CdZn3Si4As8 (space group P-4) by r²SCANh => E<sub>form</sub> -0.27 eV atom⁻¹
Li2VO3 (space group C2/m) by r²SCAN+U => E<sub>form</sub> -2.47 eV atom⁻¹
IrRuSc<sub>2</sub> (space group Fm-3m) by r²SCAN => E<sub>form</sub> -0.91 eV atom⁻¹
Ti<sub>2</sub>BiLuO<sub>7</sub> (space group Ima2) by r²SCAN+U => E<sub>form</sub> -3.03 eV atom⁻¹
cubic InAs (space group F-43m) by HSE06+D3 => E<sub>form</sub> -0.29 eV atom⁻¹; vs experiment: formation enthalpy -58.601 kJ/mol (298 K)
Mn2Fe2AsSe2 (space group P21/m) by r²SCAN => E<sub>form</sub> -0.51 eV atom⁻¹
SnO<sub>2</sub> (space group Pbcn) by r²SCAN => E<sub>form</sub> -1.86 eV atom⁻¹; vs experiment: SnO2 (rutile, P42/mnm): formation enthalpy -2.006 eV/atom
CoB (space group Pnma) by r²SCAN => E<sub>form</sub> -0.29 eV atom⁻¹
V<sub>2</sub>CuK<sub>2</sub>O<sub>7</sub> (space group P-42<sub>1</sub>m) by r²SCAN+U => E<sub>form</sub> -2.16 eV atom⁻¹
Ba2OsO6 (space group Fm-3m) by r²SCAN => E<sub>form</sub> -2.08 eV atom⁻¹
Mn<sub>3</sub>TiB<sub>4</sub> (space group Pm) by r²SCAN => E<sub>form</sub> -0.52 eV atom⁻¹
Cs4Li2WNiAs4 (space group I222) by r²SCAN+rVV10 => E<sub>form</sub> -0.54 eV atom⁻¹
Mn<sub>2</sub>Si (space group P6<sub>3</sub>/mmc) by r²SCAN => E<sub>form</sub> -0.26 eV atom⁻¹
WNa<sub>4</sub>O<sub>5</sub> (space group P-1) by r²SCAN => E<sub>form</sub> -2.20 eV atom⁻¹
HfScBiBaS<sub>6</sub> (space group Pc) by HSEsol => E<sub>form</sub> -1.65 eV atom⁻¹
TiFeBiSrO<sub>6</sub> (space group R3) by r²SCAN+U => E<sub>form</sub> -2.48 eV atom⁻¹
Cu<sub>4</sub>TlCs<sub>3</sub>Ge<sub>4</sub>Se<sub>12</sub> (space group P4cc) by HSE06 => E<sub>form</sub> -0.59 eV atom⁻¹
Fe<sub>2</sub>MoB<sub>2</sub> (space group P4/mbm) by r²SCAN => E<sub>form</sub> -0.33 eV atom⁻¹
PbGa2Al2O7 (space group C2/c) by r²SCAN => E<sub>form</sub> -2.43 eV atom⁻¹
SnTi<sub>2</sub>CaO<sub>6</sub> (space group R3) by r²SCAN => E<sub>form</sub> -2.92 eV atom⁻¹
HfI<sub>2</sub> (space group P6<sub>3</sub>/mmc) by r²SCAN+D4 => E<sub>form</sub> -0.80 eV atom⁻¹
Ti<sub>2</sub>N<sub>2</sub>F (space group I4/mmm) by r²SCAN => E<sub>form</sub> -2.34 eV atom⁻¹
Cr<sub>3</sub>N (space group C222<sub>1</sub>) by r²SCAN => E<sub>form</sub> -0.27 eV atom⁻¹
Be<sub>4</sub>FeB (space group R3m) by LDA => E<sub>form</sub> -0.18 eV atom⁻¹
K2CaPb(CO3)2F2 (space group Pmm2) by rev-vdW-DF2 => E<sub>form</sub> -2.21 eV atom⁻¹
wolframite-type NbScO<sub>4</sub> (space group P2/c) by HSE06 => E<sub>form</sub> -3.22 eV atom⁻¹
Bi<sub>2</sub>Sb<sub>2</sub>C<sub>3</sub>H<sub>6</sub>Te<sub>5</sub>Cl<sub>2</sub> (space group P1) by r²SCAN => E<sub>form</sub> -0.31 eV atom⁻¹
Ti<sub>4</sub>HfB<sub>4</sub>C<sub>3</sub> (space group P-3m1) by r²SCAN => E<sub>form</sub> -1.02 eV atom⁻¹
K7Ba5Cu7O12 (space group Cm) by r²SCAN+U => E<sub>form</sub> -1.69 eV atom⁻¹
CdHg<sub>2</sub>S<sub>3</sub> (space group C2) by r²SCAN => E<sub>form</sub> -0.41 eV atom⁻¹
InNb6S8 (space group P-3) by r²SCAN => E<sub>form</sub> -1.23 eV atom⁻¹
ReWBa<sub>2</sub>Rb<sub>3</sub>SiO<sub>12</sub> (space group P-1) by r²SCAN0 => E<sub>form</sub> -2.47 eV atom⁻¹